First-principles data

When the homogeneous gas-phase silylation step TiBr₄ + SiH₂Cl₂ → Ti(SiHCl₂)Br₃ + HBr is calculated with ωB97X-D3(BJ), the r(Ti–Br) of the reacting bond in the first reactant is 2.30 Å, the Mayer bond order of the first reactant's reacting titanium–bromine bond is 1.24, the net charge on the Ti atom in reactant 1 by Hirshfeld partitioning is 0.30 e, the second reactant's reacting H–Si bond length is 1.47 Å and the Mayer bond order of the reacting H-Si bond in the second reactant is 0.94.
We ran ωB97X-D3(BJ) on the entrance-channel complex of the gas-phase TiBr₄ + HCOOH → Ti(HCOO)Br₃ + HBr protolysis (total electron spin 0) and found that its interatomic distance R(Ti-Br) for the bond cleaved during the reaction is 2.40 Å, its titanium-bromine bond order from Mayer analysis for the bond that the reaction breaks is 0.96, its interatomic distance R(H-O) for the bond cleaved during the reaction is 0.99 Å, its hydrogen-oxygen bond order from Mayer analysis for the bond that the reaction breaks is 0.89, its Ti–O distance (bond formed in the reaction) is 2.19 Å and its Mayer bond order (MBO) of the Ti–O bond created during the reaction is 0.29.
We ran ωB97X-D3(BJ) on an intermediate species in the vapor-phase ligand exchange of TiBr₄ with AlI₃ producing TiBr₃I and AlBrI₂ (singlet state, old and new bonds both present) and found that its interatomic distance R(Ti-Br) for the bond cleaved during the reaction is 2.63 Å, its titanium-bromine bond order from Mayer analysis for the bond that the reaction breaks is 0.62, its interatomic distance R(Al-I) for the bond cleaved during the reaction is 2.58 Å, its aluminum-iodine bond order from Mayer analysis for the bond that the reaction breaks is 0.72, its Ti–I distance (bond formed in the reaction) is 2.73 Å and its Mayer bond order (MBO) of the Ti–I bond created during the reaction is 0.79.
When the formation of TiBr₃ and CH₃Br from TiBr₄ and CH₃ via gas-phase abstraction is calculated with ωB97X-D3(BJ), the r(Ti–Br) of the reacting bond in the first reactant is 2.30 Å, the Mayer bond order of the first reactant's reacting titanium–bromine bond is 1.24 and the net charge on the Ti atom in reactant 1 by Hirshfeld partitioning is 0.30 e.
We ran ωB97X-D3(BJ) on the product-side complex along the gas-phase abstraction path from TiBr₄ + CH₃ to TiBr₃ + CH₃Br (spin-1/2 state) and found that its interatomic distance R(Ti-Br) for the bond cleaved during the reaction is 2.56 Å, its titanium-bromine bond order from Mayer analysis for the bond that the reaction breaks is 0.52, its C–Br distance (bond formed in the reaction) is 1.94 Å and its Mayer bond order (MBO) of the C–Br bond created during the reaction is 0.95.
When the entrance complex for the TiBr₃ + HBr abstraction channel of the gas-phase H + TiBr₄ reaction (spin-1/2 state) is calculated with ωB97X-D3(BJ), the interatomic distance R(Ti-Br) for the bond cleaved during the reaction is 2.30 Å, the titanium-bromine bond order from Mayer analysis for the bond that the reaction breaks is 1.24, the H–Br distance (bond formed in the reaction) is 3.78 Å and the Mayer bond order (MBO) of the H–Br bond created during the reaction is 0.00.
When the homogeneous gas-phase silylation step TiBr₄ + SiH₄ → Ti(SiH₃)Br₃ + HBr is calculated with ωB97X-D3(BJ), the r(Ti–Br) of the reacting bond in the first reactant is 2.30 Å, the Mayer bond order of the first reactant's reacting titanium–bromine bond is 1.24, the net charge on the Ti atom in reactant 1 by Hirshfeld partitioning is 0.30 e, the second reactant's reacting H–Si bond length is 1.48 Å and the Mayer bond order of the reacting H-Si bond in the second reactant is 0.96.
When the exchange reaction TiBr₄(g) + AlI₃(g) → TiBr₃I(g) + AlBrI₂(g) is calculated with ωB97X-D3(BJ), the r(Ti–Br) of the reacting bond in the first reactant is 2.30 Å, the Mayer bond order of the first reactant's reacting titanium–bromine bond is 1.24, the net charge on the Ti atom in reactant 1 by Hirshfeld partitioning is 0.30 e, the second reactant's reacting Al–I bond length is 2.43 Å, the Mayer bond order of the reacting Al-I bond in the second reactant is 1.29 and the Hirshfeld atomic charge q(Al) in the second reactant is 0.35 e.
When the exchange reaction TiBr₄(g) + SiH(CH₃)₃(g) → TiHBr₃(g) + SiBr(CH₃)₃(g) is calculated with ωB97X-D3(BJ), the r(Ti–Br) of the reacting bond in the first reactant is 2.30 Å, the Mayer bond order of the first reactant's reacting titanium–bromine bond is 1.24, the net charge on the Ti atom in reactant 1 by Hirshfeld partitioning is 0.30 e, the second reactant's reacting Si–H bond length is 1.49 Å, the Mayer bond order of the reacting Si-H bond in the second reactant is 0.94 and the Hirshfeld atomic charge q(Si) in the second reactant is 0.36 e.
When the transition state of the gas-phase ligand exchange TiBr4 + Al(CH3)3 → Ti(CH3)Br3 + Al(CH3)2Br (singlet path, step 1 of 2) is calculated with ωB97X-D3(BJ), the interatomic distance R(Ti-Br) for the bond cleaved during the reaction is 2.37 Å, the titanium-bromine bond order from Mayer analysis for the bond that the reaction breaks is 1.00, the interatomic distance R(Al-C) for the bond cleaved during the reaction is 1.98 Å, the aluminum-carbon bond order from Mayer analysis for the bond that the reaction breaks is 0.96, the Ti–C distance (bond formed in the reaction) is 3.11 Å and the Mayer bond order (MBO) of the Ti–C bond created during the reaction is 0.12.
We ran ωB97X-D3(BJ) on the transition state for the gas-phase silylation reaction TiBr₄ + Si₂Cl₆ → Ti(SiCl₃)Br₃ + SiBrCl₃ (singlet PES) and found that its interatomic distance R(Ti-Br) of the cleaving bond is 2.61 Å, its Mayer bond order of the breaking Ti–Br bond is 0.61, its interatomic distance of the Si–Si bond undergoing cleavage is 2.74 Å, its MBO of the breaking Si–Si bond is 0.45, its forming Ti–Si bond length is 2.80 Å and its Mayer bond order of the developing titanium–silicon bond is 0.41.
We ran ωB97X-D3(BJ) on the exchange reaction TiBr₄(g) + Al(CH₃)₃(g) → Ti(CH₃)Br₃(g) + Al(CH₃)₂Br(g) and found that its r(Ti–Br) of the reacting bond in the first reactant is 2.30 Å, its Mayer bond order of the first reactant's reacting titanium–bromine bond is 1.24, its net charge on the Ti atom in reactant 1 by Hirshfeld partitioning is 0.30 e, its second reactant's reacting Al–C bond length is 1.96 Å, its Mayer bond order of the reacting Al-C bond in the second reactant is 1.05 and its Hirshfeld atomic charge q(Al) in the second reactant is 0.59 e.
We ran ωB97X-D3(BJ) on an intermediate of the gas-phase ligand exchange TiBr4 + AlH3 → TiHBr3 + AlH2Br (singlet, with both the old and the new bonds) and found that its interatomic distance R(Ti-Br) for the bond cleaved during the reaction is 2.51 Å, its titanium-bromine bond order from Mayer analysis for the bond that the reaction breaks is 0.74, its interatomic distance R(Al-H) for the bond cleaved during the reaction is 1.67 Å, its aluminum-hydrogen bond order from Mayer analysis for the bond that the reaction breaks is 0.46, its Ti–H distance (bond formed in the reaction) is 1.84 Å and its Mayer bond order (MBO) of the Ti–H bond created during the reaction is 0.47.
When the entrance-channel complex of the gas-phase TiBr₄ + CH₃OH → Ti(CH₃O)Br₃ + HBr protolysis (total electron spin 0) is calculated with ωB97X-D3(BJ), the interatomic distance R(Ti-Br) for the bond cleaved during the reaction is 2.37 Å, the titanium-bromine bond order from Mayer analysis for the bond that the reaction breaks is 1.07, the interatomic distance R(H-O) for the bond cleaved during the reaction is 0.97 Å, the hydrogen-oxygen bond order from Mayer analysis for the bond that the reaction breaks is 0.94, the Ti–O distance (bond formed in the reaction) is 2.22 Å and the Mayer bond order (MBO) of the Ti–O bond created during the reaction is 0.33.
When the transition state for the gas-phase silylation reaction TiBr₄ + Si₂H₆ → Ti(SiH₃)Br₃ + SiH₃Br (singlet PES) is calculated with ωB97X-D3(BJ), the interatomic distance R(Ti-Br) of the cleaving bond is 2.57 Å, the Mayer bond order of the breaking Ti–Br bond is 0.66, the interatomic distance of the Si–Si bond undergoing cleavage is 2.73 Å, the MBO of the breaking Si–Si bond is 0.35, the forming Ti–Si bond length is 2.52 Å and the Mayer bond order of the developing titanium–silicon bond is 0.77.
We ran ωB97X-D3(BJ) on the activated complex through which TiBr₄ and Zn(C₂H₅)₂ exchange ligands in the gas phase to form Ti(C₂H₅)Br₃ and Zn(C₂H₅)Br (singlet PES) and found that its interatomic distance R(Ti-Br) of the cleaving bond is 2.50 Å, its Mayer bond order of the breaking Ti–Br bond is 0.82, its interatomic distance R(Zn-C) of the cleaving bond is 2.27 Å, its Mayer bond order of the breaking Zn–C bond is 0.33, its forming Ti–C bond length is 2.17 Å and its Mayer bond order of the developing titanium–carbon bond is 0.82.
When the TiBr₄ + HCl → TiBr₃Cl + HBr protolysis transition state in the gas phase (singlet PES) is calculated with ωB97X-D3(BJ), the interatomic distance R(Ti-Br) of the cleaving bond is 2.64 Å, the Mayer bond order of the breaking Ti–Br bond is 0.66, the interatomic distance R(H-Cl) of the cleaving bond is 1.54 Å, the Mayer bond order of the breaking H–Cl bond is 0.45, the forming Ti–Cl bond length is 2.43 Å and the Mayer bond order of the developing titanium–chlorine bond is 0.70.